| Crystal | Symmetry | System | Functional | Theoretical band-gap energy [eV] |
|---|---|---|---|---|
| GaAlAsSb | P3m1, No. 156 | -0.5% uniaxial strain along [1-100] | LDA | 0.00 |
| rhombohedral potassium hexafluoroarsenate | - | +3% uniaxial strain along [11-20], other dimensions held | GGA-PBE | 4.83 |